Simulation summary

| Formula | Space group | Case | Functional | Remark | Result |
|---|---|---|---|---|---|
| cadmium zinc sulfide CdZnS2 | - | (110)-oriented film, about 10 Å thick ({21-30} on the underlying hexagonal axes), with O for the outermost S | DFT (PBEsol) | - | VBM depth below vacuum 5.99 eV |
| scandium gallium oxide Sc6Ga2O | No. 225 | Sc(Ga)^0 defect, 36-atom cell | r²SCAN+SOC | - | density of states N(E) averaged over approximately E_F ± 0.4 eV 0.933 states/eV per atom |
| strontium silver tantalum sulfide SrAgTaS4 | No. 11 | (100)-oriented surface, 11.8 Å film | DFT (PBEsol) | - | calculated E_g^dir 1.695 eV |
| zirconium iron arsenide Zr6FeAs2 | No. 189 | - | DFT (PBEsol) | - | volume per atom 18.7 Å3/atom |
| Ru4Rh3 | P63/m | (0001) surface, 6.4 Å film | DFT (PBEsol) | - | E_surf 2.81 J m⁻² |
| Ti-Co compound Ti3Co2 | No. 123 | - | r²SCAN+rVV10 | - | magnetic moment per atom 0.31 μB/atom |
| Ta2W4CN5 | No. 156 | V(C)^0 defect, 48-atom cell | r2SCAN meta-GGA | - | average outward relaxation of the first-neighbor shell around the defect -0.014 Å; largest displacement of a host atom 0.059 Å |
| U-Co-Ga compound UCoGa5 | No. 123 | Ni(Co) defect, 1 in 4 | r²SCAN+rVV10 | doubtful: it includes the strain energy of another functional's geometry | substitutional energy -0.15 eV |
| tantalum molybdenum selenide TaMoSe4 | - | isolated sheet | DFT (PBEsol) | - | electron affinity 5.21 eV |
| Ir2RhAl8 | Immm | (001) surface, 5.7 Å film | r2SCAN meta-GGA | - | density of states N(E) averaged over approximately E_F ± 0.2 eV 0.334 states/eV per atom |
| La4Si2Sb | I-42d | Cu substituting for Si, 1 in 8 | MACE-MPA-0 (machine-learned potential) | - | substitutional energy 1.55 eV |
| CsRbK4O2Cl2 | No. 83 | - | DFT (PBEsol) | - | Voigt–Reuss–Hill shear modulus 11.59 GPa; VRH Young's modulus 29.16 GPa; highest Gamma-point phonon wavenumber of the calculated cell 282.8 1/cm; Poisson's ratio (Voigt–Reuss–Hill average) 0.258; longitudinal acoustic velocity (polycrystalline average) 3.565 km/s; polycrystalline shear wave velocity 2.037 km/s |